{"compound": "WAl", "space_group": "P63/mmc", "system": "on the lattice of TaAl", "method": "SCAN", "DOS near EF (about ±0.2 eV) [states/eV per atom]": 0.543, "mean magnitude of the group velocity on the Fermi surface [10⁵ m/s]": 6.698}
{"compound": "Pt3Au2", "space_group": "R-3m", "method": "EAM (force field)", "lowest zone-center optical phonon frequency (negative if imaginary) [cm-1]": 38.53}
{"compound": "RbKPtC2", "space_group": "P3m1", "method": "r2SCANh", "average volume per atom [Å3/atom]": 25.0}
{"compound": "Ta₃Pd₂", "space_group": "I4/mmm", "method": "BEEF-vdW", "formation enthalpy [eV per atom]": -0.27}